When FeAlSr2O6 in Fm-3m is calculated with DFT (r2SCAN) (remark: not the ground state; doubtful: the cell and its end members may not have kept one structure), the energy of mixing from SrFeO3 and SrAlO3 in the Pm-3m structure is -41.97 meV/atom.